[PBE0] GdIr2 (space group Fd-3m): magnetic moment = 2.38 μB/atom; vs experimental value: saturation moment per atom = 2.3 μB (MgCu2 type, 0 K)
[rev-vdW-DF2] EuGa2Se4 (space group Fddd, #70) (remark: in its own antiferromagnetic order): magnetic moment = 0.00 μB/atom